optB86b-vdW run on cubic gadolinium(III) oxide finished: Gd spin moment = 6.79 Bohr magnetons